Computed values

formula, space group, case, functional, result
MoSSe, -, "freestanding sheet, +2% biaxial strain in its plane", DFT (r2SCAN), lowest optical phonon at the zone centre (negative if imaginary) 202.5 cm⁻¹
HfCoNiSi2, I-4m2, -3% uniaxial strain along [001], DFT (PBE), computed band gap 0.00 eV
EuMnCoAs2, I-4m2, -1.2% uniaxial strain along [110], SevenNet-0 (machine-learned potential), "energy relative to the unstrained cell 0.534 meV/atom; uniaxial stress, positive in tension -0.805 GPa"
AgCu3O2, Cmce, +1% uniaxial strain along [100], DFT (PBEsol), lattice constant a 5.788 Å; density 6.600 g/cm³; mean distance to the nearest neighbour 1.873 Å; shortest distance from Cu to its first shell of neighbours 1.817 Å; longest distance from Cu to its first shell of neighbours 1.818 Å; mean transverse strain -0.426 %